Calculated properties

Crystal & Space group & Case & Method & Remark & Result \\
\hline
amorphous In-Ga-O with In:Ga = 1:2 & - & In atom (neighbours O at 2.07, 2.13, 2.13, 2.14 and 2.27 Å; nearest metal Ga at 3.04 Å), sample 7, generated by quenching, no defect introduced & r2SCAN & not checked against measurements; a learned potential made the glass & initial-state In 1s core-level binding energy shift relative to the In average in the defect-free film -0.09 eV \\
one Cl atom on free-standing monolayer h-BN with a four-atom hole (one B and its three neighbours) & - & where it lands & r2SCAN+rVV10 & - & largest harmonic wavenumber from the guest-only partial Hessian (sheet frozen) 332 1/cm; harmonic vib. freq. of the guest (2nd highest, frozen host) 150 1/cm \\
MoO$_{2}$Br$_{2}$(ads) → MoOBr$_{2}$(ads) + O(ads) on Si-terminated Mo$_{3}$Si(110), N(CH$_{3}$)$_{2}$-precovered at 3.7 nm⁻² & - & slab area 1.35 × 10⁻¹⁴ cm² per cell & RPBE//rev-vdW-DF2 & the layer rearranges into a higher form than its reference, and a lower one may exist; the search may have missed a lower arrangement of the layer & energy of the activated complex relative to the reactant in the gas phase 1.07 eV; difference in gas-referenced transition-state energy between the covered and clean surfaces (covered − clean) 1.69 eV \\
Si(100)-(2×1), with one Cl on each dimer atom & - & F atom (in F2Si; bonded to Si; one of 2 alike) of reacted SiF2 (turned into ClF2Si (with Cl from the slab, on Si)), coverage 0.85 per nm² & PBEsol ΔSCF on r2SCAN+rVV10 geometries & not checked against measurements; other products may be lower & chemical shift ΔE$_{b}$ of the fluorine 1s binding energy relative to fluorine bonded to silicon in SiF$_{2}$ vapour -1.59 eV \\
La,H-codoped polar orthorhombic Hf$_{0.5}$Zr$_{0.5}$O$_{2}$ (Pca2₁) with La on 6.25% of cation sites and H on 3.12% of anion sites & - & fully relaxed, single Hf$_{15}$Zr$_{15}$La$_{2}$O$_{62}$H$_{2}$ SQS & LDA & not checked against measurements & bulk modulus (Voigt–Reuss–Hill average) 217 GPa; G$_{VRH}$ 106 GPa \\
clean (110) surface of molybdenum & - & band of the C-C stretch of CH bonded to two C and Mo (mixed with the bend of CH bonded to two C and two Mo; C-C stretch of CH bonded to two C and two Mo; the 2nd highest in wavenumber of 3 such; one mode per cell) at the reacting site after the step C5H5* → C5H4* + H* (earlier: Cp is adsorbed alone), computational cell 1.1 nm² in area & r2SCAN+rVV10 & such values missed their lab check in r2SCAN+rVV10; the product may have lower forms & ν̃_harm 1307 1/cm \\
sapphire (alumina) & - & La$_{Al}$-C$_{Al}$ pair, charge state +1 & r2SCAN & such values missed their lab check, which had only other elements & initial-state chemical shift of the aluminum 2p binding energy for one atom 3.1 Å from the centre of the defect, referenced to the perfect lattice 0.80 eV; initial-state chemical shift of the aluminum 2p binding energy for one atom 4.3 Å from the centre of the defect, referenced to the perfect lattice 0.62 eV; initial-state chemical shift of the aluminum 2p binding energy for one atom 4.4 Å from the centre of the defect, referenced to the perfect lattice 0.69 eV \\
α-cristobalite SiO2(101) with 4.9 single silanols per nm² & - & surface O atom (bonded to H and Si, and to Hf of the adsorbate; level with the adsorbate-free surface's top heavy atom) beside the adsorbed product of the step O-Hf(OEt)3* → O-HfH(OEt)2* + MeCH=O (earlier: Hf(OEt)4 monomer binds at O-H and loses OEt as EtOH), coverage 0.61 per nm² & r2SCAN ΔSCF on r2SCAN+rVV10 geometries & its lab check passed, but had no case like this; the product may have lower forms & BE(O 1s) relative to E$_{vac}$ of the surface prior to adsorption (single-line experimental calibration) 539.25 eV; O 1s binding energy shift relative to the substrate peak 1.28 eV; O 1s core-level shift excluding final-state screening, relative to the same line of the substrate 1.06 eV; screening component of the substrate-referenced oxygen 1s binding-energy shift 0.22 eV \\
amorphous W$_{4}$N with one W atom replaced by Hf & - & mean across local environments, one per site & r2SCAN & not checked against measurements; a learned potential made the glass; some hops don't start from their lowest state; sites were chosen for an easy hop of the host's atom & hopping barrier to a neighbouring vacant W site 0.20 eV \\
GaSb & F-43m & under a constant hydrostatic tension of 2 GPa, in shear on (111) along [11-2], other stresses relaxed, stress and strain counted from the hydrostatic state & PBEsol & not checked against measurements & ideal shear strength (first maximum of the true stress) 3.41 GPa; critical engineering shear strain at the stress peak 28 % \\
GeH(SiH$_{3}$)(OH)-H + OH⁻ (aqueous Ge-H cleavage, SiGe cluster model) & - & microsolvated by 3 extra waters, 1 mol/L etchant, associative route & ωB97M-V/SMD//B3LYP-D4 & this method missed its lab check; rough, as its top isn't a saddle; ωB97M-V's barriers for Ge and SiGe are far above those from measured etch rates & ΔE‡_elec(gas) contribution to ΔG‡ (25 °C) 5.6 kJ mol⁻¹ \\
ordered Hf$_{0.5}$Zr$_{0.5}$O$_{2}$ & Pc & W$_{Hf}$-Al$_{Hf}$ pair, ordered alloy, lowest-energy configuration for each charge state & DD-r2SCAN & the supercell may bias an open shell's anisotropy; not checked against measurements & min eig(P$_{ij}$), elastic dipole tensor, q = -1, E$_{F}$ − E$_{VBM}$ = 0 (positive for expansion) -10.4 eV; P$_{2}$ (principal elastic dipole components ordered P$_{1}$ ≤ P$_{2}$ ≤ P$_{3}$, positive = expansive), q = -1, E$_{F}$ = E$_{VBM}$ -9.2 eV; P$_{max}$(q = -1, E$_{F}$ = E$_{VBM}$), largest eigenvalue of the elastic dipole tensor (positive = expansion) -1.5 eV \\